First-principles data

hexagonal NbHfB4 (P6/mmm); DFT-PBEsol; elastic tensor component C33 480.3 GPa; elastic tensor component C44 262.4 GPa; isotropic Poisson ratio (VRH) 0.169; longitudinal acoustic velocity (polycrystalline average) 8.052 km s⁻¹; transverse elastic wave velocity in the polycrystal 5.083 km s⁻¹; Debye temperature ΘD from the average sound velocity 789.2 K
CaHfCd4Sb4 (P2/m); DFT-PBE (remark: doubtful); mean density of states in a window of roughly ±0.2 eV centred on EF 0.322 states/eV per atom
WFeB (Fmmm); DFT-PBE; cell volume per atom 11.1 Å³ per atom
AlGaTe2, nanosheet, in-plane strain: +1.6%, biaxial; PBE0@PBE; computed band gap Eg 3.07 eV